First-principles data

optB88-vdW gives ZrSn2Se6 in R-3 an electronic DOS in a window of about ±0.2 eV centered on the Fermi energy of 0.160 states/eV per atom. MS-PBEl predicts that Nb2TiSi2C5 in P3m1 (at the lattice parameters of ZrNb2Si2C5) has an electronic DOS in a window of about ±0.2 eV centered on the Fermi energy of 0.377 states/eV per atom. MS0 predicts that CoSnGe in F-43m has an electronic DOS in a window of about ±0.2 eV centered on the Fermi energy of 0.505 states/eV per atom and a ⟨vF⟩ of 5.910 10⁵ m/s. HSE06 predicts that SnWS2Se2 in P-3m1 (at the lattice parameters of VSnS2Se2) has an electronic DOS in a window of about ±0.2 eV centered on the Fermi energy of 0.178 states/eV per atom.